First-principles data

crystal, space group, system, method, work function [eV], lab value
hexagonal intermetallic CaPt3Ga2(20-21) surface, No. 191, "outermost layer a half layer of Ca, subsurface Ga", r2SCAN, 4.2, -
Ni2ZnGe, Fm-3m, "(111) surface, ending in half a plane of Ni over Ge", r2SCAN, 4.6, -
tetragonal intermetallic Sc3CoIn2(101) surface, No. 123, "outermost layer Sc, subsurface In", r2SCAN, 3.4, -
cubic GdB6 (gadolinium boride), No. 221, "(100) facet, outermost layer a half layer of Gd, subsurface B", r2SCAN, 4.3, GdB6 (Pm-3m): work function 2.55 eV
hexagonal intermetallic Hf6PtAl2(10-10) surface, No. 189, "outermost layer Hf, subsurface Al, Hf and Hf", r2SCAN, 3.8, -
HfWSi, Pnma, "(001) surface, ending in Hf over Si", r2SCAN, 4.3, -
trigonal Y9In3N2 (yttrium indium nitride), No. 164, "(10-10) facet, outermost layer YIn, subsurface 2 Y", r2SCAN, 3.4, -
orthorhombic Ti3GaN (titanium gallium nitride), No. 63, "(010) facet, outermost layer 0.5 Ga (out of 2 Ga), subsurface 2 Ti", r2SCAN, 4.1, -